Computed values

HfMo₂ (space group Fd3̄m) | GGA-PBE | electronic density of states near the Fermi level (within about 0.4 eV) 0.561 states/eV per atom
delta3-molybdenum mononitride, carbon substitutional on nitrogen (site 2 of 2), 1/16 substitution | GGA-PBE | electronic density of states near the Fermi level (within about 0.4 eV) 0.439 states/eV per atom